Formula  Space group  System  Method  V/N [Å³ per atom]
rhombohedral Zn2HfSnO6  R3, no. 146  uniaxially strained by -0.5% along [0001]  DFT-PBE  11.8
CuBiH4  Cmmm  at 3 GPa  PBE+D3(BJ)  10.3
orthorhombic ZrTiN2I2  Pmm2, no. 25  -  PBE+D3(BJ)  22.1
trigonal KAlMo2O8  P-3m1, no. 164  under 4.5 GPa pressure  PET-OMat-S (machine-learned potential)  14.8